Crystal  Symmetry  Method  Hill-averaged shear modulus G_H [GPa]  Isotropic Young's modulus in the Voigt–Reuss–Hill (VRH) scheme [GPa]  Elastic stiffness coefficient c11 [GPa]  Elastic stiffness coefficient c12 [GPa]  Elastic stiffness coefficient c13 [GPa]  Elastic stiffness coefficient c33 [GPa]
VSiC2  P3m1  MACE-MPA-0 (machine-learned potential)  62.07  167.1  291.4  121.7  127.3  292.8